compound & system & method & remark & mass-weighted displacement ΔQ between the charge states (+2/+1) [amu^½ Å] & largest displacement of an atom between the charge states (+2/+1) [Å] \\
\hline
alpha-Ge & substitutional As paired with substitutional Bi, spin magnetic moments of 0 and 1 μB in charge states +2 and +1, respectively & HISS & one charge is never the lowest (negative U); the pair isn't bound at some charges & 2.84 & 0.20 \\